compound  method  energy relative to the starting structure [eV]
Si: the Si(001) surface with 1 B, 1 Ge and 1 Si added, structure 4cddc2  Ours   (PBEsol)  -1.84